DFT results

We ran RPBE ΔSCF on r²SCAN+rVV10 geometries on a surface Ni atom (bonded to 9 Ni, and to Zn of the adsorbate; level with the adsorbate-free surface's top heavy atom; one of 3 alike) beside the adsorbed product of the step ZnEt2 → ZnEt* + Et* on uncovered (111) face of nickel (adsorbate coverage of 1.20 per nm²) (remark: its lab check passed, but had no case like this; the product may have lower forms; about the mean of a spin-split line) and found that its ΔEB(Ni 2p3/2) relative to the substrate line is -0.18 eV. When a surface Ni atom (bonded to 4 Si, and to Zr of the adsorbate; 0.1 Å below the adsorbate-free surface's top heavy atom) beside intact adsorbed Zr(NEtMe)4 on bare (010) surface of NiSi (space group Pnma, b < a and b < c) (adsorbate coverage of 0.44 per nm²) is calculated with PBEsol ΔSCF on r²SCAN+rVV10 geometries (remark: its lab check passed, but had no case like this; the thin slab distorts; the surface is metastable, as it has a lower form; partly dissociated, with a bond stretched by over 18%), the ΔEB(Ni 2p3/2) relative to the substrate line is -0.62 eV. When a Ni atom (bonded to 4 C, and to 2 Al and 2 Ru of the surface) of intact adsorbed NiCp2 on pristine RuAl (110) facet (adsorbate coverage of 1.00 per nm²) is calculated with r²SCAN ΔSCF on r²SCAN+rVV10 geometries (remark: not checked against measurements; partly dissociated, with a bond stretched by over 18%; less sure for a transition metal in a compound), the shift in Ni 2p3/2 core ionisation energy (binding energy plus adsorbate-free surface work function) relative to nickel attached to 4 C in Ni(CO)4 gas is -4.58 eV, the Ni 2p3/2 binding-energy shift excluding final-state relaxation, with the pre-adsorption surface work function added (reference: Ni bonded to 4 C in gas-phase Ni(CO)4) is -1.94 eV and the final-state (FS) term of the Ni 2p3/2 CLS (ref. Ni bound to 4 C in Ni(CO)4 gas, adsorbate-free surface WF added) is -2.64 eV.